{"formula": "C8N2F4", "sg": "P212121", "case": "(021) surface", "xc": "r2SCAN+rVV10", "surface energy [J/m2]": 0.14}
{"formula": "monoclinic lanthanum dititanate(20-1)", "sg": "C2/m, no. 12", "xc": "r²SCAN", "remark": "may be polar", "surface energy [J/m2]": 1.14}
{"formula": "cubic Zn9Cu7(110)", "sg": "Pm-3m, no. 221", "xc": "r²SCAN", "surface energy [J/m2]": 1.27}
{"formula": "tetragonal Bi2Sc2BaO(103)", "sg": "P4/mmm, no. 123", "xc": "r2SCAN+rVV10", "surface energy [J/m2]": 0.81}
{"formula": "Ag2ZnSiTe4", "sg": "I-42m", "case": "(102) surface", "xc": "r2SCAN+rVV10", "surface energy [J/m2]": 0.40}
{"formula": "monoclinic Zn2Cd2TeS3(30-1)", "sg": "C2, no. 5", "xc": "r2SCAN+rVV10", "surface energy [J/m2]": 0.52}
{"formula": "monoclinic ZnCu2SiSe2S2(001)", "sg": "C2, no. 5", "xc": "r2SCAN+rVV10", "remark": "may be polar", "surface energy [J/m2]": 0.71}
{"formula": "tetragonal CdSiSb2(114)", "sg": "I-42d, no. 122", "xc": "r2SCAN+rVV10", "surface energy [J/m2]": 0.69}
{"formula": "tetragonal HgPd3Hf2(110)", "sg": "P4mm, no. 99", "xc": "r²SCAN", "surface energy [J/m2]": 1.49}
{"formula": "rhombohedral Ga2Mg3S6(01-12)", "sg": "R3, no. 146", "xc": "r²SCAN", "surface energy [J/m2]": 0.58}
{"formula": "orthorhombic In2CdGeN4(120)", "sg": "Pmn21, no. 31", "xc": "r²SCAN", "surface energy [J/m2]": 1.48}
{"formula": "hexagonal V2Ti3Si3(10-11)", "sg": "P63/mcm, no. 193", "xc": "r²SCAN", "surface energy [J/m2]": 2.53}